First-principles data

Calculations on W_Ta (site 2 of 2) in Ti-Ta-Nb-Ru compound Ti3Ta2NbRu6 in P4mm (substituted fraction x = 1/4) with TM yield a DOS near EF (about ±0.4 eV) of 0.806 states/eV per atom.
With PBEsol, we obtain for Ag_Hg (10-fold site) in Ba-Hg-In compound Ba3Hg10In in C2/m (substituted fraction x = 1/20) a DOS near EF (about ±0.4 eV) of 0.503 states/eV per atom.